Simulation summary

Formula; Symmetry; Theory; Remark; Highest zone-center phonon frequency [cm-1]
TiWSiGe3; Amm2, No. 38; PBEsol; without LO-TO splitting; 307